Calculated properties

monoclinic calcium pyroborate (Ca2B2O5) (P2_1/c, No. 14), (10-4) surface, top layer O, then 2 O
functional: DFT (r2SCAN)
outward shift δz of outer O atoms with respect to mid-slab: -0.08 angstrom

orthorhombic SrCaMgSbAs (Cmc2_1, No. 36), oxygen dopant on an arsenic site, Δμ at the growth limit of lowest defect ΔH_f
functional: r2SCAN+rVV10 with HSE06 band edges
ΔE_f(q = +1) with the Fermi energy at the VBM: 1.70 eV
ΔE_f(q = 0) with the Fermi energy at the VBM: 2.81 eV
ΔE_f(q = -1) with the Fermi energy at the VBM: 4.13 eV
ΔE_f(q = -2) with the Fermi energy at the VBM: 5.74 eV
ΔE_f(q = -3) with the Fermi energy at the VBM: 7.99 eV

BaFe4O7 (P63/m), (10-10) surface, ending in BaFe2O4 over Fe4O6
functional: r2SCAN+U
surface energy: 1.02 J/m²

rhombohedral Ca4NiO6 (R-3c, No. 167), (11-20) surface, top layer 2 Ca, then 2 O, from the bulk band edges
functional: r2SCAN+U
EA: 2.63 eV

monoclinic Pd5Te (C2/m, No. 12), (010) surface, top layer Pd5Te, then Pd5Te
functional: DFT (r2SCAN)
outward shift δz of outer Te atoms with respect to mid-slab: 0.13 angstrom

baddeleyite-type hafnium dioxide, copper dopant on a hafnium site
functional: hybrid DFT (HSE06)
double acceptor level (2-/1-) above E_v: 1.36 eV
double acceptor level (2-/1-) below E_c: 4.35 eV
triple acceptor level (3-/2-) above E_v: 4.22 eV
triple acceptor level (3-/2-) below E_c: 1.50 eV

rhombohedral octalithium plumbate (Li8PbO6) (R-3, No. 148), oxygen self-interstitial
functional: r2SCAN with HSE06 band edges
no-phonon line energy for hole trapping by the defect in charge state -2: 2.83 eV
lattice relaxation energy for hole capture by the -2 charge state: 1.15 eV
mean phonon energy ħω for hole capture at q = -2: 51 meV
HR factor S, lower limit (h⁺ capture, charge state -2): 22.7
classical activation energy for non-radiative capture of a hole by the defect with charge -2: 0.62 eV
vertical emission energy for radiative hole capture by the -2 state: 1.68 eV

tetragonal Hf2ON2 (I4/mmm, No. 139), missing oxygen atom
functional: DD-RSH-CAM
remark: further charges may be stable
double donor level (1+/2+) above E_v: 0.13 eV
double donor level (1+/2+) below E_c: 3.73 eV
donor level (0/1+) above E_v: 2.18 eV
donor level (0/1+) below E_c: 1.67 eV

monoclinic MnGe2F6 (P2_1/c, No. 14), (010) surface, top layer Ge, then F, F and F, from the bulk band edges
functional: hybrid DFT (HSE06)
EA: 1.73 eV

orthorhombic ordered Sn0.25Ge0.75O2 (Immm, No. 71), germanium-on-tin antisite defect
functional: DD-RSH-CAM
double donor level (1+/2+) above E_v: 0.70 eV
double donor level (1+/2+) below E_c: 3.96 eV
donor level (0/1+) above E_v: 1.04 eV
donor level (0/1+) below E_c: 3.62 eV

Ag2CdGeTe2Se2 (C2)
functional: r2SCAN+rVV10
calculated E_g: 0.33 eV

zincblende zinc telluride, migration of the Cl_Te–V_Te pair, q = +3
functional: DFT (r2SCAN)
remark: The guest and the vacancy have formal charges of one sign, so they may repel, and be kept together only by the definition; The lowest form's or the saddle's largest moves, in the smaller cell and then in HSE06, add up to over 0.8 Å, so HSE06's value is less sure; this method missed its lab check
3D migration barrier: 1.42 eV

Cs3Y(PO4)2 (P21), N on O's site, site 2a at 0.48 0.8 0.21
functional: r2SCAN with HSE06 band edges
number of unpaired electrons in the +1 charge state: 2
number of unpaired electrons in the 0 charge state: 1
number of unpaired electrons in the -1 charge state: 0.00

Bi2Ru2O7 (Fd-3m), (111) surface, ending in 3 O over O and, on the other side, ending in 3 O over BiRu3
functional: DFT (r2SCAN)
averaged surface energy E_surf: 0.94 J/m²
mean tensile surface stress averaged over in-plane directions: 1.2 N/m

Nb6Co16Si7 G phase, (110) surface, top layer 2 Co, then 2 Nb and, on the other side, top layer Nb2Co8Si3, then 2 Co
functional: DFT (r2SCAN)
averaged surface energy E_surf: 2.56 J/m²
mean tensile surface stress averaged over in-plane directions: 2.2 N/m

tetragonal BiOS (I4/mmm, No. 139), (103) surface, top layer O, then S
functional: r2SCAN+rVV10
offset of occupied surface levels above the VB edge: 0.11 eV
mean of the two principal surface stresses (tension positive): 0.8 N/m